Simulation summary

tetragonal CoFeScB2 (I-4m2)
functional: DFT-r2SCAN
spectral width of the hyperbolic regime: 0.00 eV
avg. Im ε_inter for λ from 800 to 2500 nm: 37

hexagonal Sc4SbS3 (P63/mmc)
functional: DFT-r2SCAN
spectral width of the hyperbolic regime: 0.00 eV
avg. Im ε_inter for λ from 800 to 2500 nm: 33

hexagonal Rh9Hf3Y3Si2 (P-62m)
functional: DFT-r2SCAN
spectral width of the hyperbolic regime: 0.00 eV
avg. Im ε_inter for λ from 800 to 2500 nm: 37

tetragonal In8PtCa2 (P4/mmm)
functional: DFT-r2SCAN
spectral width of the hyperbolic regime: 0.00 eV
avg. Im ε_inter for λ from 800 to 2500 nm: 56